Fr4USe5 in I4 | r2SCAN+rVV10 | mean Fr Bader volume: 44.7 Å3 | mean U Bader volume: 21.5 Å3 | mean Se Bader volume: 42.3 Å3
HfFeP in Pnma | DFT (r2SCAN) | mean Hf Bader volume: 13.0 Å3 | mean Fe Bader volume: 11.8 Å3 | mean P Bader volume: 17.3 Å3
Li5AtCl4 in P3m1 | DFT (r2SCAN) | mean Li Bader volume: 3.9 Å3 | mean At Bader volume: 55.6 Å3 | mean Cl Bader volume: 39.2 Å3
Na6CoS4 in P63mc | DFT (r2SCAN) | mean Na Bader volume: 9.9 Å3 | mean Co Bader volume: 12.9 Å3 | mean S Bader volume: 39.5 Å3
CaCu3O4 in Cmmm | r2SCAN+U | mean Ca Bader volume: 11.5 Å3 | mean Cu Bader volume: 11.4 Å3 | mean O Bader volume: 12.6 Å3
Zr4AlPN2 in P-6m2 | DFT (r2SCAN) | mean Zr Bader volume: 13.8 Å3 | mean Al Bader volume: 25.1 Å3 | mean P Bader volume: 20.9 Å3 | mean N Bader volume: 12.9 Å3
Ba2CaAu4Ga3 in P-4m2 | DFT (r2SCAN) | mean Ba Bader volume: 26.8 Å3 | mean Ca Bader volume: 14.5 Å3 | mean Au Bader volume: 29.6 Å3 | mean Ga Bader volume: 19.7 Å3
K2PbNiF6 in Pmmn | r2SCAN+U | mean K Bader volume: 20.3 Å3 | mean Pb Bader volume: 22.2 Å3 | mean Ni Bader volume: 8.7 Å3 | mean F Bader volume: 15.8 Å3
Sn2BiTe in I41/amd | r2SCAN+rVV10 | mean Sn Bader volume: 26.9 Å3 | mean Bi Bader volume: 34.3 Å3 | mean Te Bader volume: 36.1 Å3
Ca2CrMoO6 in P21/c | r2SCAN+U | mean Ca Bader volume: 11.3 Å3 | mean Cr Bader volume: 7.6 Å3 | mean Mo Bader volume: 9.1 Å3 | mean O Bader volume: 12.3 Å3
CeRuIn in C2/m | DFT (r2SCAN) | mean Ce Bader volume: 21.8 Å3 | mean Ru Bader volume: 22.1 Å3 | mean In Bader volume: 24.1 Å3
KYNb6F18 in R3 | DFT (r2SCAN) | mean K Bader volume: 20.1 Å3 | mean Y Bader volume: 12.5 Å3 | mean Nb Bader volume: 12.4 Å3 | mean F Bader volume: 15.3 Å3
Ni2GaSeS2 in P1 | DFT (r2SCAN) | mean Ni Bader volume: 13.3 Å3 | mean Ga Bader volume: 13.3 Å3 | mean Se Bader volume: 26.7 Å3 | mean S Bader volume: 22.8 Å3
MgNbRuIr in F-43m | DFT (r2SCAN) | mean Mg Bader volume: 4.8 Å3 | mean Nb Bader volume: 12.6 Å3 | mean Ru Bader volume: 19.8 Å3 | mean Ir Bader volume: 23.7 Å3
PbAm2O2 in I4/mmm | DFT (r2SCAN) | mean Pb Bader volume: 41.9 Å3 | mean Am Bader volume: 20.9 Å3 | mean O Bader volume: 12.3 Å3
C15H5NO9Ru3S in P-1 | r2SCAN+rVV10 | mean N Bader volume: 10.4 Å3 | mean H Bader volume: 6.7 Å3 | mean Ru Bader volume: 14.5 Å3 | mean C Bader volume: 10.7 Å3 | mean O Bader volume: 19.9 Å3 | mean S Bader volume: 27.7 Å3